Computed values

According to HISS, a neutral O vacancy (2-fold site) in MgAuSe2O6 in P-1 (30-atom cell) (remark: doubtful: the average over energy may be far from the value at the Fermi level itself, and can even change the other way) has a density of states N(E) averaged over approximately EF ± 0.4 eV of 0.103 states/eV per atom.
At the BEEF-vdW level, substitutional As on the P site (As_P) in NiHf2P in P-1 (substitution level 1/8) shows a density of states N(E) averaged over approximately EF ± 0.4 eV of 0.656 states/eV per atom.
According to DFT (PBEsol), substitutional Re on the Ge site (Re_Ge) in half-Heusler PtTiGe in F-43m (substitution level 1/8) has a computed largest gap near EF of 0.248 eV and a computed energy gap between occupied and unoccupied states of 0.000 eV.
At the DFT (PBEsol) level, substitutional Hf on the Pb site (Hf_Pb) in macedonite (TiPbO3) (substitution level 1/8) shows a substitution energy of -2.58 eV.
According to DFT (PBEsol), substitutional Ni on the Al site (Ni_Al) in delafossite AlCuO2 in R-3m (substitution level 1/7) has a substitution energy of 5.61 eV.
At the r2SCAN+D3(BJ) level, a sheet of Zr3NbSe8 in R-3m (1 layer) shows a ⟨dNN⟩ of 2.647 angstrom, a height difference Δz between the highest and lowest atoms of 3.216 angstrom and an a of 7.424 angstrom.
At the DFT (PBEsol) level, the (110) surface of SnIn in I4_1/amd (thickness t = 8.6 Å) (remark: doubtful) shows a density of states N(E) averaged over approximately EF ± 0.2 eV of 0.508 states/eV per atom.
According to HISS, Heusler AlRu2Nb has a density of states N(E) averaged over approximately EF ± 0.4 eV of 0.010 states/eV per atom.
According to AM05, the (110) surface of PdBaS2 in Cmcm (thickness t = 5.7 Å) has a computed Eg of 0.62 eV.
At the DFT (LDA) level, the (11-20) surface of AlCu3Ag4 in R3m (thickness t = 7.0 Å) (remark: doubtful: it includes the strain energy of another functional's geometry) shows an E_surf of 1.59 J/m2.
According to vdW-DF-C09, Mo2BaO6 in P-31m has a computed Eg of 0.00 eV.
At the mBEEF level, the (100) surface of ordered Hg0.5Zn0.5Te in Pmn2_1 (thickness t = 4.4 Å) shows a computed minimum vertical band gap of 1.871 eV.
At the hybrid DFT (HSE06) level, a neutral Mg vacancy (V_Mg) in Cd3MgSTe3 in R3m (32-atom host supercell, chemical potentials taken from the elemental phases) (remark: doubtful: it includes the strain energy of another functional's geometry) shows an E_form of 4.47 eV.
According to DFT (PBEsol), ordered Zr1.75Ti0.25O in P3m1 has a density of states N(E) averaged over approximately EF ± 0.4 eV of 0.429 states/eV per atom and a mixing energy relative to Ti2O and Zr2O in the P-3m1 structure of 23.87 meV per atom.
According to DFT (r2SCAN), NiCaSi2 in P6_3/mmc has a computed Eg of 0.00 eV.
According to MACE-MPA-0 (machine-learned potential), Pt5Fe4 in I4/mmm has an elastic modulus C44 of 122.0 GPa, a highest Γ-point phonon frequency of the simulation cell of 214.6 cm⁻¹, an isotropic Poisson ratio (VRH) of 0.313, a longitudinal acoustic velocity (polycrystalline average) of 4.609 km s⁻¹, an aggregate shear-wave velocity VS of 2.404 km s⁻¹ and a Debye temperature from elastic wave velocities of 329.5 K.